DFT results

SnPbO2Se in No. 107, on the lattice of PbSnO2S / PBEsol / mean nearest-neighbour distance: 2.363 Å / mean distance between the selenium site and the 12 closest atoms: 3.217 Å